Simulation summary

Compound & Symmetry & Case & Functional & Remark & Result & experimental value \\
\hline
VTa$_{2}$NbN$_{4}$ & P3m1, no. 156 & pressurized to 6 GPa & r2SCAN meta-GGA & - & density of states within about 0.2 eV of the Fermi energy 0.302 states/eV per atom & - \\
Ta5SbAs3 & Cm & - & DFT (PBE) & - & density of states within about 0.2 eV of the Fermi energy 0.330 states/eV per atom & - \\
Pb3C2Ge & I-4m2 & - & DFT (PBEsol) & doubtful & density of states within about 0.2 eV of the Fermi energy 0.240 states/eV per atom & - \\
lanthanum titanium trioxide & P3m1, no. 156 & - & DFT-LDA & - & density of states within about 0.2 eV of the Fermi energy 0.636 states/eV per atom; spin polarization near the Fermi level 70.48 %; largest local spin magnetic moment μ$_{spin}$ 0.725 μB & LaTiO3 (orthorhombic, Pnma): ordered moment 0.46 μB (for Ti) \\
TiBiRu$_{2}$O$_{6}$ & R3, no. 146 & (11$\bar{2}$0)-plane biaxial strain: +3% & DFT (PBEsol) & - & density of states within about 0.2 eV of the Fermi energy 0.502 states/eV per atom; spin polarization near the Fermi level -45.83 %; largest local spin magnetic moment μ$_{spin}$ 0.423 μB; strain energy per atom 8.591 meV per atom; average in-plane stress (tensile positive) 5.061 GPa & - \\
MgReSbBi & I4/mmm, no. 139 & keeping the LiReSbBi lattice & r2SCAN meta-GGA & doubtful & density of states within about 0.2 eV of the Fermi energy 0.705 states/eV per atom & - \\
IrCu2Al & R3m & at 7.5 GPa & DFT (PBEsol) & - & density of states within about 0.2 eV of the Fermi energy 0.436 states/eV per atom & - \\
LiFeH$_{4}$ & Cmmm, no. 65 & - & LAK & - & density of states within about 0.2 eV of the Fermi energy 0.375 states/eV per atom; spin polarization near the Fermi level -86.34 %; largest local spin magnetic moment μ$_{spin}$ 2.133 μB & - \\
monoclinic Cr$_{3}$Se$_{4}$ & - & ε_[010] = -0.8%, uniaxial & DFT-LDA & - & density of states within about 0.2 eV of the Fermi energy 0.328 states/eV per atom; spin polarization near the Fermi level 82.49 %; largest local spin magnetic moment μ$_{spin}$ 3.717 μB & unstrained Cr3Se4 (C2/m): ordered moment 4 μB (for Cr, 4.2 K, Cr I site) \\
β-NiZn & Pm-3m & -1.2% uniaxial strain along [001] & DFT (PBEsol) & - & density of states within about 0.2 eV of the Fermi energy 0.568 states/eV per atom; average v$_{F}$ 4.883 10⁵ m/s; stress along the uniaxial loading direction (positive for tension) 0.148 GPa & - \\
copper monoselenide & P4/nmm, no. 129 & - & r2SCAN+rVV10 & - & density of states within about 0.2 eV of the Fermi energy 0.674 states/eV per atom; average v$_{F}$ 4.535 10⁵ m/s & - \\
chromium mononitride & P$\bar{6}$m2, no. 187 & shear strain of +3.38% between the [1$\bar{1}$00] and [11$\bar{2}$0] directions & DFT (PBE) & - & density of states within about 0.2 eV of the Fermi energy 0.713 states/eV per atom; average v$_{F}$ 3.281 10⁵ m/s; strain energy per atom 7.281 meV per atom; shear stress 8.524 GPa & - \\
ordered ZrGa$_{1.5}$Al$_{1.5}$ & I$\bar{4}$m2, no. 119 & (001)-plane biaxial strain: -0.8% & DFT (PBE) & - & density of states within about 0.2 eV of the Fermi energy 0.243 states/eV per atom & - \\
AgCu$_{2}$Al$_{3}$ & P2/m, no. 10 & shear strain of +0.75% between the [100] and [010] directions & r2SCAN meta-GGA & - & density of states within about 0.2 eV of the Fermi energy 0.293 states/eV per atom; strain energy per atom 0.100 meV per atom; shear stress 0.268 GPa & - \\
Nb4CN3 & Cmmm & - & r2SCAN+rVV10 & - & density of states within about 0.2 eV of the Fermi energy 0.377 states/eV per atom & - \\
Si2SeCTe5 & P3m1 & at 4 GPa & rev-vdW-DF2 & doubtful: the cell's symmetry or starting geometry may have kept it from a lower structure & density of states within about 0.2 eV of the Fermi energy 0.538 states/eV per atom & - \\
SrPbP & P$\bar{6}$m2, no. 187 & - & DFT (PBEsol) & - & density of states within about 0.2 eV of the Fermi energy 0.338 states/eV per atom; average v$_{F}$ 6.561 10⁵ m/s & - \\
Ge$_{3}$Si$_{2}$C & P3m1, no. 156 & - & RPBE & - & density of states within about 0.2 eV of the Fermi energy 0.069 states/eV per atom & - \\
CoNi$_{3}$O$_{4}$ & Cmmm, no. 65 & - & AM05 & - & density of states within about 0.2 eV of the Fermi energy 1.418 states/eV per atom; spin polarization near the Fermi level -50.16 %; largest local spin magnetic moment μ$_{spin}$ 2.459 μB & - \\
SbO2 & Fm-3m & - & DFT (PBE) & - & density of states within about 0.2 eV of the Fermi energy 0.545 states/eV per atom; average v$_{F}$ 3.388 10⁵ m/s; ΔE (vs. C2/c phase) 280.8 meV per atom & - \\
Pt$_{2}$Ge & P6$_{3}$/mmc, no. 194 & keeping the Ni$_{2}$Ge lattice & SCAN & - & density of states within about 0.2 eV of the Fermi energy 0.384 states/eV per atom & - \\
rock-salt ZrN & Fm-3m & +3% biaxial strain in the (001) plane, other dimensions held & SCAN & - & density of states within about 0.2 eV of the Fermi energy 0.341 states/eV per atom; average v$_{F}$ 9.903 10⁵ m/s; strain energy per atom 42.68 meV per atom; average in-plane stress (tensile positive) 16.87 GPa & - \\
tistarite (titanium sesquioxide) & - & ε_[0001] = +1%, uniaxial & rVV10 & doubtful & density of states within about 0.2 eV of the Fermi energy 0.473 states/eV per atom & - \\
Co$_{2}$IrPd$_{2}$Si$_{5}$ & P4mm, no. 99 & pressurized to 6 GPa & AM05 & - & density of states within about 0.2 eV of the Fermi energy 0.564 states/eV per atom & - \\
Ag$_{2}$CuIn & P3m1, no. 156 & shear strain of +4.5% between the [11$\bar{2}$0] and [0001] directions & DFT (PBEsol) & - & density of states within about 0.2 eV of the Fermi energy 0.282 states/eV per atom; average v$_{F}$ 10.08 10⁵ m/s; strain energy per atom 3.604 meV per atom; shear stress 1.456 GPa & - \\
NiSn & Pm$\bar{3}$m, no. 221 & keeping the NiAl lattice & DFT (PBEsol) & - & density of states within about 0.2 eV of the Fermi energy 0.339 states/eV per atom; average v$_{F}$ 6.129 10⁵ m/s; largest local spin magnetic moment μ$_{spin}$ 0.000 μB & - \\
CuInSb & I4mm, no. 107 & - & rev-vdW-DF2 & doubtful & density of states within about 0.2 eV of the Fermi energy 0.423 states/eV per atom; average v$_{F}$ 8.603 10⁵ m/s & - \\
CaAu$_{5}$ & F$\bar{4}$3m, no. 216 & (111)-plane biaxial strain: -3% & r2SCAN meta-GGA & - & density of states within about 0.2 eV of the Fermi energy 0.319 states/eV per atom & - \\
ordered Nb$_{0.5}$Ta$_{0.5}$O$_{2}$ & Cmmm, no. 65 & pressurized to 2 GPa & MS2 & - & density of states within about 0.2 eV of the Fermi energy 0.472 states/eV per atom & - \\
ordered CrW$_{0.5}$Mo$_{0.5}$N$_{2}$ & Cm, no. 8 & (100)-plane biaxial strain: +1.2% & RPBE & doubtful: the cells may differ in a second way, such as a distortion that only some of them made, so their differences needn't come from the stated change & density of states within about 0.2 eV of the Fermi energy 0.608 states/eV per atom & - \\
CaCu5-type YCu$_{5}$ & - & (0001)-plane biaxial strain: -1% & DFT-LDA & doubtful: the average over energy may be far from the value at the Fermi level itself, and can even change the other way & density of states within about 0.2 eV of the Fermi energy 0.527 states/eV per atom & - \\
Sr2ZrTaO6 & P4/mmm & - & DFT (PBEsol) & - & density of states within about 0.2 eV of the Fermi energy 0.173 states/eV per atom & - \\